Q: What does PBEsol give for ZnSnBi₂ (space group I4̄2d, tetragonal) (ε_[001] = -0.75%, uniaxial)?
A: The calculated bandgap is 0.00 eV.